DFT results

Q: What does r2SCAN+D3(BJ) give for Au2Ga2S3Se (space group R3m)?
A: The formation energy from the elements is -0.2 eV/atom.

Q: What does DFT (r2SCAN) give for Mg₇S₅Se₂ (space group R3̄m)?
A: The orientationally averaged effective hole mass (harmonic average) is 0.566 m0.

Task: estimate the DFT-PBEsol result for barium iridium oxide (Ba₃IrO₆) (space group C2/m).
Answer: net magnetic moment μ 0.3 μB per atom

Q: What does DFT (r2SCAN) give for LaRb₂SbTe₃S (space group Pm)?
A: The ρ_calc is 4.657 g/cc, the average nearest-neighbor distance is 3.057 Å, the cell length a is 8.075 Å, the b-axis length is 4.479 Å, the cell length c is 8.776 Å and the angle β between the conventional lattice vectors a and c is 108.1 deg.

Q: What does DFT-PBEsol give for cesium thallium copper bromide (CsTlCu₂Br₄) (space group I222) (lattice fixed to that of CsTlCu₂Cl₄) (remark: doubtful)?
A: The electron band mass is 2.98 m0.

Q: What does vdW-DF-cx give for Al₃CuP₂Se₂ (space group P4̄m2)?
A: The electron band mass is 0.40 m0.

Q: What does SevenNet-l3i5 (machine-learned potential) give for dimolybdenum carbide (Mo₂C) (space group P3̄1m)?
A: The formation energy from the elements is -0.2 eV/atom.
Measurements on Mo2C (phase not stated) find a formation enthalpy of -11 kcal/mol (298 K, combustion calorimetry).

Q: What does AM05 give for cobalt palladium platinum telluride (CoPd₂PtTe₆) (space group R3̄)?
A: The cell volume per atom is 22 Å^3/atom.

Task: estimate the mBEEF result for HfScNO₂ (space group I2₁2₁2₁) (remark: doubtful: it includes the strain energy of another functional's geometry).
Answer: formation energy from the elements -3.0 eV/atom

Task: estimate the SG4 result for strontium cobalt germanide (Sr₂CoGe) (space group R3m) (uniaxially strained by +1% along [0001]).
Answer: calculated E_gap 0.0 eV

Q: What does MACE-MPA-0 (machine-learned potential) give for TiAg₅ intermetallic (space group P4/mmm)?
A: The bulk modulus B_0 is 87 GPa.

Q: What does PBEsol+DMFT give for titanium vanadium nitride (TiVN₂) (space group R3̄m) (uniaxially strained by +1.2% along [112̄0])?
A: The maximum PM-phase persistent d-shell moment is 0.807 μ_B, the max. d-shell μ_inst is 1.952 μ_B and the mass enhancement factor is 1.920.

Q: What does vdW-DF-C09 give for IrAsS (space group Pmn2₁)?
A: The electron band mass is 0.52 m0.

Q: What does PBEsol+DMFT give for ScAsRu₂O₆ (space group C2/m)?
A: The maximum PM-phase persistent d-shell moment is 0.370 μ_B, the max. d-shell μ_inst is 1.541 μ_B and the mass enhancement factor is 1.360.

Task: estimate the PET-OMat-S (machine-learned potential) result for Hf4TiCr (space group Amm2).
Answer: cell volume per atom 20 Å^3/atom

Q: What does DFT (r2SCAN) give for barium zinc silicide (BaZnSi) (space group P6₃/mmc)?
A: The density of states N(E) averaged over approximately E_F ± 0.2 eV is 0.244 states/eV per atom.

Q: What does PET-OMat-S (machine-learned potential) give for Cr2NiAu (space group P4/mmm)?
A: The bulk modulus B_0 is 211 GPa.

Q: What does MACE-MPA-0 (machine-learned potential) give for CdAg₂GeO₃Se (space group Cm)?
A: The bulk modulus B_0 is 59 GPa.

Q: What does vdW-DF-C09 give for BiZnPTe (space group R-3m)?
A: The calculated E_gap is 0.5 eV.

Task: estimate the DFT (r2SCAN) result for CaPdGe (space group P21/c).
Answer: density of states N(E) averaged over approximately E_F ± 0.4 eV 0.371 states/eV per atom, G_Hill 27.74 GPa, Young's modulus (Voigt–Reuss–Hill average) 72.70 GPa, polycrystalline Poisson's ratio ν (Hill average) 0.310, polycrystalline longitudinal sound velocity 4.136 km/s and shear sound speed (polycrystalline) 2.170 km/s

Q: What does BEEF-vdW give for Mg2ScSbO6 (space group R3)?
A: The orientationally averaged effective hole mass (harmonic average) is 2.773 m0, the G_Hill is 88.94 GPa, the Young's modulus (Voigt–Reuss–Hill average) is 223.5 GPa, the C11 is 281.2 GPa and the C12 is 106.2 GPa.

Q: What does DFT-PBEsol give for Hf₂Mn₃Fe intermetallic (space group R3̄m) (under biaxial strain of +2.25% in the (101̄0) plane, other dimensions fixed)?
A: The average nearest-neighbor distance is 2.577 Å, the minimum distance from Hf to its nearest neighbors is 2.838 Å and the maximum distance from Hf to its first-shell neighbors is 3.057 Å.

Task: estimate the DFT-PBEsol result for ZnMgSSe (space group R3m) ((101̄0)-plane biaxial strain: -1%).
Answer: cell volume per atom 22 Å^3/atom

Task: estimate the optPBE-vdW result for Co5CuP (space group P4/mmm).
Answer: cell volume per atom 12 Å^3/atom